r2SCAN, with a whole hole predicts that ClNSr2 in R-3m (element: N, hole: whole) has a first inflection of the N K edge with a whole hole of 397.4 eV, a first peak of the N K edge with a whole hole of 398.4 eV, a cross-section at the first peak of the N K edge with a whole hole of 1.828 Mb and a tallest peak of the N K edge with a whole hole of 398.4 eV.